First-principles data

Compound	System	Method	Remark	Result
Ru(F6-acac)3 in the solid state	molecular crystal, space group P21/c, 4 formula units per primitive cell, hypothetical packing copied from the Cr analogue	r²SCAN-D4//rev-vdW-DF2	the same calculation in rev-vdW-DF2 missed its lab check on differences between like compounds	static sublimation energy (no vibrations) 127.4 kJ/mol; sublimation enthalpy at 298 K (estimated as the static energy minus 2RT) 122.5 kJ/mol; D4 dispersion part of the static sublimation energy 79.5 kJ/mol
solid Cu(C14H20O2)2 (C14H20O2 has SMILES CC(C)(C)C1=CC=C(C(C)(C)C)C(=O)C1=O)	molecular crystal, space group P21/c, 2 formula units per primitive cell	PBE0-D4//rev-vdW-DF2	the same calculation in rev-vdW-DF2 missed its lab check on differences between like compounds	static sublimation energy (no vibrations) 144.8 kJ/mol; sublimation enthalpy at 298 K (estimated as the static energy minus 2RT) 139.8 kJ/mol; D4 dispersion part of the static sublimation energy 173.4 kJ/mol
sublimation Ti2(thd)2(OiPr)6(s) → Ti2(thd)2(OiPr)6(g)	molecular crystal, space group P-1, 1 formula unit per primitive cell, hypothetical packing copied from the Hf analogue, an ordered model of a disordered crystal	r²SCAN+rVV10//rev-vdW-DF2	the same calculation in rev-vdW-DF2 missed its lab check on differences between like compounds	static sublimation energy (no vibrations) 212.0 kJ/mol; sublimation enthalpy at 298 K 210.1 kJ/mol
the sublimation 1/2 Ga2(C9H14N2)2(Me)2(s) → GaC10H17N2(g) (C9H14N2 has SMILES CC(C)(C)[N-]Cc1ccc[n-]1)	molecular crystal, space group C2/c, 4 formula units per primitive cell, hypothetical packing copied from the Al analogue	PBE0-D4//rev-vdW-DF2	the same calculation in rev-vdW-DF2 missed its lab check on differences between like compounds	static sublimation energy (no vibrations) 170.4 kJ/mol; sublimation enthalpy at 298 K (estimated as the static energy minus 2RT) 165.4 kJ/mol
solid Co(C9H21Si2)2 (C9H21Si2 has SMILES C[Si](C)(C)C=C[CH-][Si](C)(C)C)	molecular crystal, space group P21/c, 4 formula units per primitive cell	r²SCAN-D4//rev-vdW-DF2	the same calculation in rev-vdW-DF2 missed its lab check on differences between like compounds	static sublimation energy (no vibrations) 110.4 kJ/mol; sublimation enthalpy at 298 K (estimated as the static energy minus 2RT) 105.4 kJ/mol; D4 dispersion part of the static sublimation energy 83.4 kJ/mol
solid Os(C9H5F3N3)2(CO)2 (C9H5F3N3 has SMILES FC(F)(F)c1cc(-c2ccccn2)[n-]n1)	molecular crystal, space group P2/c, 4 formula units per primitive cell, an ordered model of a disordered crystal	r²SCAN-D4//rev-vdW-DF2	the same calculation in rev-vdW-DF2 missed its lab check on differences between like compounds	static sublimation energy (no vibrations) 155.6 kJ/mol; sublimation enthalpy at 298 K 150.8 kJ/mol; D4 dispersion part of the static sublimation energy 93.2 kJ/mol
solid Mn(hfac)2(C3H6O)2 (C3H6O has SMILES CC(C)=O)	molecular crystal, space group Cc, an ordered model of a disordered crystal	rev-vdW-DF2	this method missed its lab check on differences between like compounds; this functional's sublimation energies depend on the pseudopotentials	static sublimation energy (no vibrations) 154.1 kJ/mol; sublimation enthalpy at 298 K 148.2 kJ/mol; energy to separate the crystal into unrelaxed molecules 164.4 kJ/mol; energy change of a free molecule on relaxing from its shape in the crystal -10.3 kJ/mol
solid V(C5H5)2F	molecular crystal, space group P2/c, 4 formula units per primitive cell	r²SCAN+rVV10//rev-vdW-DF2	the same calculation in rev-vdW-DF2 missed its lab check on differences between like compounds	static sublimation energy (no vibrations) 113.3 kJ/mol; sublimation enthalpy at 298 K 106.9 kJ/mol
solid C14H29BN2 (SMILES C#CB(N(C(C)C)C(C)C)N(C(C)C)C(C)C)	molecular crystal, space group Pbca, 8 formula units per primitive cell	PBE0-D4//rev-vdW-DF2	the same calculation in rev-vdW-DF2 missed its lab check on differences between like compounds	static sublimation energy (no vibrations) 83.1 kJ/mol; sublimation enthalpy at 298 K (estimated as the static energy minus 2RT) 78.1 kJ/mol; D4 dispersion part of the static sublimation energy 96.4 kJ/mol
solid Al(C8H11N2)2(Me) (C8H11N2 has SMILES CC(C)N=Cc1ccc[n-]1)	molecular crystal, space group P21/c, 8 formula units per primitive cell	rev-vdW-DF2	this method missed its lab check on differences between like compounds; this functional's sublimation energies depend on the pseudopotentials	static sublimation energy (no vibrations) 135.7 kJ/mol; sublimation enthalpy at 298 K (estimated as the static energy minus 2RT) 130.8 kJ/mol; energy to separate the crystal into unrelaxed molecules 140.9 kJ/mol; energy change of a free molecule on relaxing from its shape in the crystal -5.2 kJ/mol
solid Zr(C5H5)2(CH6B)Cl (CH6B has SMILES [BH3-]C)	molecular crystal, space group P21/c, 8 formula units per primitive cell	rev-vdW-DF2	this method missed its lab check on differences between like compounds; this functional's sublimation energies depend on the pseudopotentials	static sublimation energy (no vibrations) 119.4 kJ/mol; sublimation enthalpy at 298 K (estimated as the static energy minus 2RT) 114.5 kJ/mol; energy to separate the crystal into unrelaxed molecules 123.2 kJ/mol; energy change of a free molecule on relaxing from its shape in the crystal -3.7 kJ/mol
solid Cr(C10H9)2 (C10H9 has SMILES Cc1cc2cccc[c-]2c1)	molecular crystal, space group P21/c, 2 formula units per primitive cell	r²SCAN-D4//rev-vdW-DF2	the same calculation in rev-vdW-DF2 missed its lab check on differences between like compounds	static sublimation energy (no vibrations) 114.3 kJ/mol; sublimation enthalpy at 298 K 109.4 kJ/mol; D4 dispersion part of the static sublimation energy 74.2 kJ/mol
the sublimation Li2(C11H25N2Si)2(s) → Li2(C11H25N2Si)2(g) (C11H25N2Si has SMILES CC(C)[N-][Si](C)(C)CN1CCCCC1)	molecular crystal, space group C2/c, 2 formula units per primitive cell	r²SCAN+rVV10//rev-vdW-DF2	the same calculation in rev-vdW-DF2 missed its lab check on differences between like compounds	static sublimation energy (no vibrations) 162.2 kJ/mol; sublimation enthalpy at 298 K (estimated as the static energy minus 2RT) 157.3 kJ/mol
solid Yb(C11H21Si2)3 (C11H21Si2 has SMILES C[Si](C)(C)c1cc[c-]([Si](C)(C)C)c1)	molecular crystal, space group P21/c, 4 formula units per primitive cell	rev-vdW-DF2	this method missed its lab check on differences between like compounds; this functional's sublimation energies depend on the pseudopotentials	static sublimation energy (no vibrations) 182.6 kJ/mol; sublimation enthalpy at 298 K (estimated as the static energy minus 2RT) 177.6 kJ/mol; energy to separate the crystal into unrelaxed molecules 192.8 kJ/mol; energy change of a free molecule on relaxing from its shape in the crystal -10.2 kJ/mol
solid Cr(tBu-amd)2(C4H6N3) (C4H6N3 has SMILES Cc1n[n-]c(C)n1)	molecular crystal, space group C2/c, 2 formula units per primitive cell	rev-vdW-DF2	this method missed its lab check on differences between like compounds; this functional's sublimation energies depend on the pseudopotentials	static sublimation energy (no vibrations) 149.2 kJ/mol; sublimation enthalpy at 298 K 144.5 kJ/mol; energy to separate the crystal into unrelaxed molecules 159.7 kJ/mol; energy change of a free molecule on relaxing from its shape in the crystal -10.5 kJ/mol
the sublimation 1/2 In2(tBu)4(C2H6NO)2(s) → InC10H24NO(g) (C2H6NO has SMILES CN(C)[O-])	molecular crystal, space group P-1, 2 formula units per primitive cell, hypothetical packing copied from the Ga analogue	r²SCAN-D4//rev-vdW-DF2	the same calculation in rev-vdW-DF2 missed its lab check on differences between like compounds; the real compound may be bridged, and far less volatile	static sublimation energy (no vibrations) 145.2 kJ/mol; sublimation enthalpy at 298 K (estimated as the static energy minus 2RT) 140.3 kJ/mol
solid Zr(C11H20N3)(iPr-guan)(NMe2)2 (C11H20N3 has SMILES CC(C)(C)n1ccn(C(C)(C)C)c1=[N-])	molecular crystal, space group P212121, 4 formula units per primitive cell, hypothetical packing copied from the Ti analogue	rev-vdW-DF2	this method missed its lab check on differences between like compounds; this functional's sublimation energies depend on the pseudopotentials	static sublimation energy (no vibrations) 148.5 kJ/mol; sublimation enthalpy at 298 K (estimated as the static energy minus 2RT) 143.5 kJ/mol; energy to separate the crystal into unrelaxed molecules 155.6 kJ/mol; energy change of a free molecule on relaxing from its shape in the crystal -7.2 kJ/mol
the sublimation 1/2 Ti2(dmap)2(OiPr)6(s) → TiC14H33NO4(g)	molecular crystal, space group P-1, 2 formula units per primitive cell, hypothetical packing copied from the Zr analogue, an ordered model of a disordered crystal	r²SCAN-D4//rev-vdW-DF2	the same calculation in rev-vdW-DF2 missed its lab check on differences between like compounds; the molecule's bonding changes as it leaves the crystal	static sublimation energy (no vibrations) 82.4 kJ/mol; sublimation enthalpy at 298 K (estimated as the static energy minus 2RT) 77.4 kJ/mol
sublimation Cd2(C7H14NS2)4(s) → Cd2(C7H14NS2)4(g) (C7H14NS2 has SMILES CC(C)N(C(=S)[S-])C(C)C)	molecular crystal, space group P21/c, 2 formula units per primitive cell	PBE0-D4//rev-vdW-DF2	the same calculation in rev-vdW-DF2 missed its lab check on differences between like compounds	static sublimation energy (no vibrations) 232.3 kJ/mol; sublimation enthalpy at 298 K 229.3 kJ/mol; D4 dispersion part of the static sublimation energy 235.0 kJ/mol
solid Ga(C13H25N2)(Me)2 (C13H25N2 has SMILES CC(=CC(C)=NC(C)(C)C)[N-]C(C)(C)C)	molecular crystal, space group Fdd2, 2 formula units per primitive cell, hypothetical packing copied from the Al analogue	rev-vdW-DF2	this method missed its lab check on differences between like compounds; this functional's sublimation energies depend on the pseudopotentials	static sublimation energy (no vibrations) 115.0 kJ/mol; sublimation enthalpy at 298 K (estimated as the static energy minus 2RT) 110.0 kJ/mol; energy to separate the crystal into unrelaxed molecules 117.1 kJ/mol; energy change of a free molecule on relaxing from its shape in the crystal -2.1 kJ/mol
solid Fe(C10H16N)2 (C10H16N has SMILES CC(C)(C)NCc1ccc[cH-]1)	molecular crystal, space group P21, 2 formula units per primitive cell	PBE0-D4//rev-vdW-DF2	the same calculation in rev-vdW-DF2 missed its lab check on differences between like compounds	static sublimation energy (no vibrations) 113.2 kJ/mol; sublimation enthalpy at 298 K (estimated as the static energy minus 2RT) 108.2 kJ/mol; D4 dispersion part of the static sublimation energy 127.3 kJ/mol
solid In(iPr-guan)2Cl	molecular crystal, space group P21/c, 4 formula units per primitive cell, hypothetical packing copied from the Al analogue	r²SCAN-D4//rev-vdW-DF2	the same calculation in rev-vdW-DF2 missed its lab check on differences between like compounds	static sublimation energy (no vibrations) 124.0 kJ/mol; sublimation enthalpy at 298 K (estimated as the static energy minus 2RT) 119.0 kJ/mol; D4 dispersion part of the static sublimation energy 81.8 kJ/mol
solid V(C12H18N)2 (C12H18N has SMILES c1c[cH-]c(CCN2CCCCC2)c1)	molecular crystal, space group P21/c, 2 formula units per primitive cell	rev-vdW-DF2	this method missed its lab check on differences between like compounds; this functional's sublimation energies depend on the pseudopotentials	static sublimation energy (no vibrations) 159.3 kJ/mol; sublimation enthalpy at 298 K (estimated as the static energy minus 2RT) 154.4 kJ/mol; energy to separate the crystal into unrelaxed molecules 184.1 kJ/mol; energy change of a free molecule on relaxing from its shape in the crystal -24.8 kJ/mol
sublimation Cu4(C6H14PSe2)4(s) → Cu4(C6H14PSe2)4(g) (C6H14PSe2 has SMILES CC(C)P(=[Se])([Se-])C(C)C)	molecular crystal, space group P21/c, 4 formula units per primitive cell	PBE0-D4//rev-vdW-DF2	the same calculation in rev-vdW-DF2 missed its lab check on differences between like compounds	static sublimation energy (no vibrations) 212.6 kJ/mol; sublimation enthalpy at 298 K (estimated as the static energy minus 2RT) 207.6 kJ/mol; D4 dispersion part of the static sublimation energy 241.7 kJ/mol
solid Cd(C6H12N2)(Me)2 (C6H12N2 has SMILES C1CN2CCN1CC2)	molecular crystal, space group Pnma, 4 formula units per primitive cell	PBE0-D4//rev-vdW-DF2	the same calculation in rev-vdW-DF2 missed its lab check on differences between like compounds	static sublimation energy (no vibrations) 105.0 kJ/mol; sublimation enthalpy at 298 K 99.8 kJ/mol; D4 dispersion part of the static sublimation energy 90.0 kJ/mol
solid Nb(C5H15N2Si)2(NtBu)(NMe2) (C5H15N2Si has SMILES CN(C)[N-][Si](C)(C)C)	molecular crystal, space group P21/c, 4 formula units per primitive cell, hypothetical packing copied from the Ta analogue	r²SCAN-D4//rev-vdW-DF2	the same calculation in rev-vdW-DF2 missed its lab check on differences between like compounds	static sublimation energy (no vibrations) 111.9 kJ/mol; sublimation enthalpy at 298 K (estimated as the static energy minus 2RT) 106.9 kJ/mol; D4 dispersion part of the static sublimation energy 80.6 kJ/mol
Bi(O$_{2}$CCF$_{3}$)$_{3}$ in the solid state	molecules joined by long bonds, space group P21/c, 4 formula units per primitive cell	rev-vdW-DF2	this method missed its lab check on differences between like compounds; this functional's sublimation energies depend on the pseudopotentials	static sublimation energy (no vibrations) 155.8 kJ/mol; sublimation enthalpy at 298 K 150.2 kJ/mol; energy to separate the crystal into unrelaxed molecules 321.7 kJ/mol; energy change of a free molecule on relaxing from its shape in the crystal -166.0 kJ/mol
solid Ta(iPr-guan)(C5Me5)(NtBu)	molecular crystal, space group P21/c, 4 formula units per primitive cell	r²SCAN-D4//rev-vdW-DF2	the same calculation in rev-vdW-DF2 missed its lab check on differences between like compounds	static sublimation energy (no vibrations) 117.1 kJ/mol; sublimation enthalpy at 298 K (estimated as the static energy minus 2RT) 112.1 kJ/mol; D4 dispersion part of the static sublimation energy 84.9 kJ/mol
solid Fe(C9H11O)(C5H5) (C9H11O has SMILES CCCC([O-])=C1C=CC=C1)	molecular crystal, space group P212121, 4 formula units per primitive cell	rev-vdW-DF2	this method missed its lab check on differences between like compounds; this functional's sublimation energies depend on the pseudopotentials	static sublimation energy (no vibrations) 114.5 kJ/mol; sublimation enthalpy at 298 K 109.3 kJ/mol; energy to separate the crystal into unrelaxed molecules 120.2 kJ/mol; energy change of a free molecule on relaxing from its shape in the crystal -5.7 kJ/mol
solid C18H54AsN3Si6 (SMILES C[Si](C)(C)N([As](N([Si](C)(C)C)[Si](C)(C)C)N([Si](C)(C)C)[Si](C)(C)C)[Si](C)(C)C)	molecular crystal, space group P21/c, 4 formula units per primitive cell, an ordered model of a disordered crystal	r²SCAN-D4//rev-vdW-DF2	the same calculation in rev-vdW-DF2 missed its lab check on differences between like compounds	static sublimation energy (no vibrations) 116.5 kJ/mol; sublimation enthalpy at 298 K (estimated as the static energy minus 2RT) 111.5 kJ/mol; D4 dispersion part of the static sublimation energy 92.8 kJ/mol
solid In(C9H16NO2)3 (C9H16NO2 has SMILES CCOCCN=C(C)C=C(C)[O-])	molecular crystal, space group P21/c, 4 formula units per primitive cell, hypothetical packing copied from the Ga analogue	r²SCAN+rVV10//rev-vdW-DF2	the same calculation in rev-vdW-DF2 missed its lab check on differences between like compounds	static sublimation energy (no vibrations) 180.2 kJ/mol; sublimation enthalpy at 298 K (estimated as the static energy minus 2RT) 175.3 kJ/mol
solid In(C13H30N3S)(Me)2 (C13H30N3S has SMILES CC(C)(C)N=S(C)(=NC(C)(C)C)[N-]C(C)(C)C)	molecular crystal, space group P21/c, 8 formula units per primitive cell, hypothetical packing copied from the Al analogue, an ordered model of a disordered crystal	rev-vdW-DF2	this method missed its lab check on differences between like compounds; the real compound may be bridged, and far less volatile; this functional's sublimation energies depend on the pseudopotentials	static sublimation energy (no vibrations) 111.8 kJ/mol; sublimation enthalpy at 298 K (estimated as the static energy minus 2RT) 106.9 kJ/mol; energy to separate the crystal into unrelaxed molecules 115.4 kJ/mol; energy change of a free molecule on relaxing from its shape in the crystal -3.6 kJ/mol